DFT results

## Pb2BaBr6 in P-31m, trigonal
HSE06 results
theoretical least direct gap: 4.07 eV

## Mg4CdTe5 in P3m1, N on Te's site
r2SCAN+rVV10, against HSE06's band edges results
remark: with a trapped carrier that spread in a larger cell
defect's acceptor level, above the valence-band top: 0.32 eV
defect's deepest level, from the nearer band edge: 0.32 eV

## BaCaBi in I4/mmm
r2SCAN+rVV10 results
shear modulus: 21 GPa
Young's modulus: 52 GPa

## beta-MgMoO4 in C2/m
r²SCAN results
density: 3.81 g/cm³
energy above competing phases: -46 meV/atom
cohesive energy: 5.61 eV/atom

## β-distrontium silicate in P21/c, monoclinic
r2SCAN0 results
net moment: 0.0 μB per atom

## Ta2As4O11 in P-1
r²SCAN results
remark: with most of the surface rearranged
elongation of the equilibrium shape: 1.34
flatness of the equilibrium shape: 1.27
share of the equilibrium shape on its main form of face: 36 %
mean surface energy of the equilibrium shape: 0.335 J/m²
formation energy of a 5 nm particle: -1.937 eV per atom
sphericity of the equilibrium shape: 0.82

## (10-14)-oriented ThSmN2 surface in R-3m, rhombohedral
r²SCAN results
surface energy: 1.1 J/m²

## In8Bi7PrO24 in P1, triclinic
r2SCANh results
density: 8.66 g/cm³
energy above competing phases: 45 meV/atom